DFT results

Q: What does DFT (r2SCAN) give for Pt6TiSi4 in P-6m2?
A: The formation energy is -0.72 eV/atom.

Q: What does DFT (r2SCAN) give for ZnHgCd2Se2S2 in Pmm2?
A: The formation energy is -0.67 eV/atom.

Task: estimate the hybrid DFT (HSE06) result for GaPdHf2 in Fm-3m (remark: doubtful: it includes the strain energy of another functional's geometry).
Answer: formation energy -0.50 eV/atom

Task: estimate the HSE06+D3(BJ) result for zirconium(IV) molybdate in C2/m.
Answer: formation energy -2.33 eV/atom

Task: estimate the DFT (r2SCAN) result for Ga3InP3As in R3m.
Answer: formation energy -0.44 eV/atom

Q: What does PET-OMat-S (machine-learned potential) give for InNiGe in F-43m?
A: The formation energy is -0.12 eV/atom.

Q: What does hybrid DFT (HSE06) give for Ga2Mg6N in Fm-3m?
A: The formation energy is -0.27 eV/atom.

Task: estimate the SCAN+rVV10 result for NbTi5 in P-62m (remark: doubtful: it includes the strain energy of another functional's geometry).
Answer: formation energy 0.06 eV/atom

Q: What does revTPSS give for Sr2CN2F2 in P-3m1?
A: The formation energy is -2.18 eV/atom.

Task: estimate the r²SCAN+rVV10 result for SnHf3Se5Te3 in P3m1.
Answer: formation energy -1.07 eV/atom

Task: estimate the r²SCAN+D3(BJ) result for Bi2Sb2S2Te3Se in Cm.
Answer: formation energy -0.26 eV/atom

Q: What does vdW-DF3-opt2 give for CaN2Cl2 in C2/m?
A: The formation energy is -1.59 eV/atom.